DFT results

S diffusion in bulk bcc Mo by GGA-PBEsol (remark: the same calculation in r2SCAN missed its lab check) → migration barrier of the S interstitial or interstitialcy 0.27 eV
sulfur diffusion along the (001) Σ5 twist boundary in fcc Ir by RPBE (remark: the same calculation in r2SCAN missed its lab check; may depend on the cell's width) → migration barrier of the S interstitial or interstitialcy (along [-130]) 1.47 eV